Computed values

* Ca2Pt2Al3 [C2/m]: DFT-r2SCAN color coordinate L* 77, a* 2, b* 4, CIELAB chroma C* 4
* PdCuAs [I4mm]: DFT-r2SCAN color coordinate L* 78, a* 0.00, b* -1, CIELAB chroma C* 1
* Sc5Mg2 [I4/mmm]: DFT-r2SCAN color coordinate L* 80, a* -3, b* 8, CIELAB chroma C* 8
* BaSr2CaIn4 [R-3m]: DFT-r2SCAN color coordinate L* 83, a* 4, b* 0.00, CIELAB chroma C* 4
* Zn2Ga [I4/mmm]: DFT-r2SCAN color coordinate L* 88, a* -1, b* -8, CIELAB chroma C* 8
* Ba3Zn2Sb2As2 [C2/m]: r2SCAN+rVV10 color coordinate L* 70, a* -3, b* -1, CIELAB chroma C* 3
* Y3NiSn3Ge2 [P-62m]: DFT-r2SCAN color coordinate L* 79, a* -3, b* 3, CIELAB chroma C* 4
* NiIn2 [Fddd]: DFT-r2SCAN color coordinate L* 78, a* 0.00, b* -6, CIELAB chroma C* 6
* Sr3Pt8Bi [R3m]: DFT-r2SCAN color coordinate L* 77, a* 1, b* -1, CIELAB chroma C* 1
* Hf5C4N [Immm]: DFT-r2SCAN color coordinate L* 67, a* 0.00, b* 2, CIELAB chroma C* 2
* ZnSc6Se5 [C2/m]: DFT-r2SCAN color coordinate L* 68, a* 4, b* 11, CIELAB chroma C* 12
* Ba2ZnIn3Al4 [P-4m2]: DFT-r2SCAN color coordinate L* 82, a* 1, b* -2, CIELAB chroma C* 3
* HfFe2P2 [I4/mmm]: DFT-r2SCAN color coordinate L* 72, a* -1, b* 2, CIELAB chroma C* 2
* SrMgSi2 [Pnma]: DFT-r2SCAN color coordinate L* 71, a* 1, b* -4, CIELAB chroma C* 4
* Sc3Mg2Ag4 [P-3m1]: DFT-r2SCAN color coordinate L* 76, a* 5, b* 3, CIELAB chroma C* 6
* Hf3IrC [Cmcm]: DFT-r2SCAN color coordinate L* 76, a* 1, b* 4, CIELAB chroma C* 5
* Ti3SnO [Pm-3m]: DFT-r2SCAN color coordinate L* 80, a* -1, b* 13, CIELAB chroma C* 13
* Nb4InGeC2 [P-6m2]: DFT-r2SCAN color coordinate L* 75, a* 0.00, b* -2, CIELAB chroma C* 2
* TaNb2Mo [I4/mmm]: DFT-r2SCAN color coordinate L* 79, a* 2, b* -1, CIELAB chroma C* 3
* Y5Sn11 [Immm]: DFT-r2SCAN color coordinate L* 82, a* 2, b* 1, CIELAB chroma C* 3
* Ba6Pd2Ag [P-31m]: DFT-r2SCAN color coordinate L* 75, a* 6, b* 20, CIELAB chroma C* 20
* Na2Tl7 [P-31m]: DFT-r2SCAN color coordinate L* 91, a* -1, b* 2, CIELAB chroma C* 2
* Y5Sb4P [I4/mmm]: r2SCAN+rVV10 color coordinate L* 68, a* -1, b* 0.00, CIELAB chroma C* 1
* Mg2InSb2 [P-3m1]: r2SCAN+rVV10 color coordinate L* 74, a* -3, b* -7, CIELAB chroma C* 8
* IrPd4Pt4 [I4/mmm]: DFT-r2SCAN color coordinate L* 89, a* 0.00, b* 4, CIELAB chroma C* 4
* La5In4Ge [P4/mmm]: DFT-r2SCAN color coordinate L* 82, a* -2, b* 2, CIELAB chroma C* 3
* Pt4AgAu4 [I4/mmm]: DFT-r2SCAN color coordinate L* 83, a* 1, b* 5, CIELAB chroma C* 5
* Tl2MnBr4Cl [P4/mmm]: r2SCAN+U+rVV10 color coordinate L* 40, a* -1, b* -5, CIELAB chroma C* 6
* TiCrRhAl [F-43m]: DFT-r2SCAN color coordinate L* 78, a* 0.00, b* 4, CIELAB chroma C* 4
* La3Pt3Bi4 [I-43d]: r2SCAN+rVV10 color coordinate L* 75, a* 2, b* 5, CIELAB chroma C* 6
* YTh2P3 [Immm]: DFT-r2SCAN color coordinate L* 57, a* -3, b* -9, CIELAB chroma C* 9
* SmAu3Al7 [R-3c]: DFT-r2SCAN color coordinate L* 81, a* 0.00, b* 1, CIELAB chroma C* 1